When Be2SnGeAs4 in I-4 is calculated with DFT (r2SCAN), the ρ_calc is 5.03 g/cm3, the ΔE vs. competing phases is 11 meV/atom and the cohesive energy per atom is 3.51 eV atom⁻¹.
When CaCu₃Se₃ in No. 148 is calculated with r2SCAN+rVV10, the ρ_calc is 5.58 g/cm3, the ΔE vs. competing phases is 53 meV/atom, the cohesive energy per atom is 3.99 eV atom⁻¹ and the DOS at EF is 0.57 per eV per atom.
We ran DFT (r2SCAN) on Ga₄SnSb₂Se in No. 121 and found that its ρ_calc is 5.36 g/cm3, its ΔE vs. competing phases is 44 meV/atom and its cohesive energy per atom is 3.03 eV atom⁻¹.
We ran DFT (r2SCAN) on Hf₄ZrMnSb₂ in No. 140 and found that its ρ_calc is 11.00 g/cm3, its ΔE vs. competing phases is 11 meV/atom, its cohesive energy per atom is 5.42 eV atom⁻¹ and its DOS at EF is 0.70 per eV per atom.
We ran DFT (r2SCAN) on Fe₂Rh in No. 63 and found that its ρ_calc is 9.22 g/cm3, its ΔE vs. competing phases is 9 meV/atom, its cohesive energy per atom is 5.11 eV atom⁻¹ and its DOS at EF is 0.39 per eV per atom.
When TmPd₆Si₄ in No. 187 is calculated with DFT (r2SCAN), the ρ_calc is 9.15 g/cm3, the ΔE vs. competing phases is 11 meV/atom and the DOS at EF is 0.35 per eV per atom.
We ran DFT (r2SCAN) on RbGd₂CuS₄ in No. 63 and found that its ρ_calc is 5.13 g/cm3, its ΔE vs. competing phases is -30 meV/atom and its cohesive energy per atom is 4.95 eV atom⁻¹.
We ran DFT (r2SCAN) on Ca₂ZnP₂ in No. 36 and found that its ρ_calc is 3.14 g/cm3, its ΔE vs. competing phases is -65 meV/atom and its cohesive energy per atom is 3.65 eV atom⁻¹.
When SrCu2GeSe4 (Ama2) is measured, the density is 5.279 g/cm³ (orthorhombic, single crystal, from X-ray cell). When SrCu₂GeSe₄ in No. 40 is calculated with r2SCAN+rVV10, the ρ_calc is 5.34 g/cm3, the ΔE vs. competing phases is 14 meV/atom and the cohesive energy per atom is 3.93 eV atom⁻¹.
We ran r2SCAN+rVV10 on HgCdS2 in P3m1 and found that its ρ_calc is 6.18 g/cm3, its ΔE vs. competing phases is 25 meV/atom and its cohesive energy per atom is 2.55 eV atom⁻¹.
When Sc2AlB6 in P6/mmm is calculated with DFT (r2SCAN), the ρ_calc is 3.55 g/cm3, the cohesive energy per atom is 6.04 eV atom⁻¹ and the DOS at EF is 0.229 per eV per atom.
We ran DFT-LDA on ScMgMo in No. 129 and found that its ρ_calc is 4.77 g/cm3, its ΔE vs. competing phases is -26 meV/atom and its DOS at EF is 0.66 per eV per atom.